First-principles data

formula; case; theory; remark; result
2H-WS2 (P63/mmc) with Ta on 4.17% of the W sites (7.7×10²⁰ cm⁻³); bulk layered crystal, periodic array of neutral dopants, at the undoped r2SCAN+rVV10 lattice, no spin-orbit coupling; r²SCAN on r²SCAN+rVV10 geometries; not checked against measurements; "Fermi level position below the VBM in a rigid-band model of the undoped host with the same number of holes 0.424 eV; DOS(E_F) of the pristine host under equivalent rigid-band hole doping 3.1e+21 per eV per cm³"
GaAs:Si (F-43m, [Si] = 1.4×10²¹ cm⁻³, 6.25% of the As sublattice); periodic array of neutral dopants, at the undoped r2SCAN lattice, no spin-orbit coupling; DFT-r2SCAN; not checked against measurements; E_V − E_F (undoped host with the same number of holes in jellium) 0.346 eV
SiGe:Ga (F-43m, [Ga] = 1.5×10²¹ cm⁻³, 6.25% of the Si sublattice); ordered alloy, periodic array of neutral dopants, at the undoped r2SCAN lattice, no spin-orbit coupling; TASK on r²SCAN geometries; not checked against measurements; "E_V − E_F 0.471 eV; depth of the Fermi level below the CBM 1.490 eV"
3C-SiC:B (F-43m, [B] = 3.0×10²¹ cm⁻³, 6.25% of Si sites); periodic array of neutral dopants, at the undoped r2SCAN lattice, no spin-orbit coupling; LAK on r²SCAN geometries; not checked against measurements; "Fermi level position below the VBM in a rigid-band model of the undoped host with the same number of holes 0.267 eV; DOS(E_F) of the pristine host under equivalent rigid-band hole doping 1.6e+22 per eV per cm³"
GaN:Be (P6₃mc) with [Be] = 9.2×10²⁰ cm⁻³ (2.08% of Ga sites); periodic array of neutral dopants, at the undoped r2SCAN lattice, no spin-orbit coupling; DFT-r2SCAN; not checked against measurements; E_V − E_F (undoped host with the same number of holes in jellium) 0.133 eV
2H-WS₂ (P63/mmc) with 12.5% of the W atoms replaced by V (2.3×10²¹ cm⁻³); bulk layered crystal, periodic array of neutral dopants, at the undoped r2SCAN+rVV10 lattice, no spin-orbit coupling; LAK on r²SCAN+rVV10 geometries; not checked against measurements; "Fermi level position below the VBM in a rigid-band model of the undoped host with the same number of holes 0.759 eV; DOS(E_F) of the pristine host under equivalent rigid-band hole doping 9.1e+21 per eV per cm³"
Ga-substituted SiGe (F-43m, 3.12% Ga occupancy on the Ge site, 7.3×10²⁰ cm⁻³); ordered alloy, periodic array of neutral dopants, at the undoped r2SCAN lattice, no spin-orbit coupling; TASK on r²SCAN geometries; not checked against measurements; "E_V − E_F 0.322 eV; depth of the Fermi level below the CBM 1.373 eV"
GaN (hexagonal, P63mc) with 6.25% Be occupancy on the Ga site (2.7×10²¹ cm⁻³); periodic array of neutral dopants, at the undoped r2SCAN lattice, no spin-orbit coupling; DFT-r2SCAN; "not checked against measurements; the Fermi level is uncertain"; "E_V − E_F 0.235 eV; depth of the Fermi level below the CBM 2.593 eV"
SiGe (F-43m) with B on 6.25% of the Ge sites (1.5×10²¹ cm⁻³); ordered alloy, periodic array of neutral dopants, at the undoped r2SCAN lattice, no spin-orbit coupling; HSE06 on r²SCAN geometries; not checked against measurements; "E_V − E_F 0.438 eV; depth of the Fermi level below the CBM 1.462 eV"
Ge (Fd-3m) with Al on 1.56% of the Ge sites (6.8×10²⁰ cm⁻³); periodic array of neutral dopants, at the undoped r2SCAN lattice, no spin-orbit coupling, conduction band edge taken at L; DFT-r2SCAN; not checked against measurements; E_V − E_F (undoped host with the same number of holes in jellium) 0.327 eV
2H-MoSe₂:Ta (P63/mmc, [Ta] = 3.2×10²⁰ cm⁻³, 2% of Mo sites); bulk layered crystal, periodic array of neutral dopants, at the undoped r2SCAN+rVV10 lattice, no spin-orbit coupling; r²SCAN on r²SCAN+rVV10 geometries; not checked against measurements; E_V − E_F (undoped host with the same number of holes in jellium) 0.179 eV
Mg-substituted InAs (F-43m, 3.7% Mg occupancy on the In site, 6.6×10²⁰ cm⁻³); periodic array of neutral dopants, at the undoped r2SCAN+rVV10 lattice, no spin-orbit coupling; TASK on r²SCAN geometries; not checked against measurements; "E_V − E_F 0.199 eV; depth of the Fermi level below the CBM 0.940 eV"